DFT results

crystal	space group	case	theory	volume [Å³ per atom]
Na2ThP2	No. 164	-	PET-OMat-S (machine-learned potential)	25
Cd5S4Se	Imm2	-	r²SCAN	26
MgTiNiCu	F-43m	-	MACE-MPA-0 (machine-learned potential)	14
SiSe2F5	C2/m	-	r²SCAN+D3(BJ)	16
InGa2Al3P6	No. 115	-	PBEsol+D3	21
Ga2AlN2As	No. 156	pressurized to 2 GPa	SG4	14
Pb2AlTaO6	No. 225	(001) biaxial strain, ε = -1%	r²SCAN	12
In2GaBAs4	No. 25	-	AM05	23
Li3ClI2	No. 44	(001) biaxial strain, ε = -0.75%	WC	28
La2PdIrAl4	No. 38	-	PBEsol	20
NaLiBe2Bi2	No. 164	-	PET-OMat-S (machine-learned potential)	22
Sc2AlN3	I4/mmm	+1.5% uniaxial strain along [001]	vdW-DF-C09	11